Simulation summary

amorphous InGaZnO₄ cooled from the melt at 270 K/ps, In atom (with a share of the trapped electrons; neighbours O at 2.12, 2.13, 2.14 and 2.18 Å; nearest metal In at 3.08 Å; 1.67 Å from the defect) at an O vacancy (charge 0; the missing O was bonded to 2 In and 1 Ga; nearest metals In at 1.7 Å, In at 1.8 Å, Ga at 2.4 Å, Ga at 3.5 Å and In at 3.7 Å) / r2SCAN ΔSCF (remark: not checked against measurements; a learned potential made the glass; includes a lasting rearrangement of the glass) / core-level In 3d binding-energy shift (relative to its element's mean in the defect-free film) -0.17 eV